Computed values

We ran ωB97X-D3(BJ) on gaseous SiH(OH)2⁺ (singlet, cation of: hydridodihydroxosilicon) and found that its zero-point energy E$_{ZP}$ is 1.004 eV, its lowest vibrational frequency in the harmonic approximation is 325 1/cm and its maximum harmonic wavenumber ν̃_max is 3874 1/cm.